DFT results

Q: What does r²SCAN give for CdGeS2 [P4/mmm, #123] (on the lattice of MgGeS2)?
A: The mean distance to the nearest neighbour is 2.642 Å and the mean distance from the Cd site to its 6 nearest neighbours is 2.648 Å.

Task: estimate the GGA-PBEsol result for SmOCl [R-3m, #166].
Answer: formation energy -2.84 eV/atom
When SmOCl (P4/nmm) is measured, the formation enthalpy is -992 kJ/mol, or -3.43 eV/atom (298 K).

Task: estimate the vdW-DF3-opt2 result for Zr5O8 [R-3m, #166].
Answer: density of states within about 0.4 eV of the Fermi level 0.236 states/eV per atom

Task: estimate the PET-OMat-S (machine-learned potential) result for Sc2SbSe [R-3m, #166].
Answer: volume 23.0 Å³/atom